First-principles data

| crystal | space group | case | method | remark | surface formation energy [J m-2] | experimental value |
|---|---|---|---|---|---|---|
| ZrTi2Al5 (116) surface | I4/mmm | - | r2SCAN meta-GGA | - | 1.85 | - |
| spinel MnRh2O4 (111) surface | - | - | r2SCAN+U | may be polar | 1.64 | - |
| MoSi2-type Ti2Zn (103) surface | I4/mmm | - | r2SCAN meta-GGA | - | 2.03 | - |
| MoP2 | Cmc21 | (021) surface | r2SCAN meta-GGA | - | 1.61 | - |
| RaSbO2I | Cmcm | (131) surface | r2SCAN+rVV10 | - | 0.45 | - |
| LaAl (001) surface | Cmcm | - | r2SCAN meta-GGA | - | 1.02 | - |
| BaSr7MnTi7O24 | R3m | (11-20) surface | r2SCAN meta-GGA | - | 1.41 | - |
| Mg2Rh5GeB2 (110) surface | P4/mbm | - | r2SCAN meta-GGA | - | 1.77 | - |
| ScSeS (201) surface | Pnma | - | r2SCAN+rVV10 | - | 0.60 | - |
| As2TeS2 (101) surface | C2/m | - | r2SCAN+rVV10 | - | 0.22 | - |
| corundum-type In2O3 | R-3c | (10-14) surface | r2SCAN meta-GGA | - | 1.51 | - |
| diamond cubic Si | Fd-3m | (111) surface | r2SCAN meta-GGA | - | 1.77 | surface energy = 1.23 J/m² ((111) face, fracture surface energy) |
| sulvanite Cu3VS4 | P-43m | (100) surface | r2SCAN+rVV10 | may be polar | 0.87 | - |
| (H3O)I (01-15) surface | R3m | - | r2SCAN+rVV10 | - | 0.18 | - |
| Nd5Co2O12 (11-1) surface | C2/m | - | r2SCAN meta-GGA | - | 0.96 | - |
| LaTi2Rh2 (104) surface | I4/mmm | - | r2SCAN meta-GGA | - | 1.56 | - |